Pd₉SrBa₂ (No. 12), neutral Sr self-interstitial, 36-atom cell / r2SCAN / largest shift of a host atom 1.356 Å
PtMnBaO₆ (No. 149), neutral O self-interstitial, 27-atom cell / r2SCAN / largest shift of a host atom 0.741 Å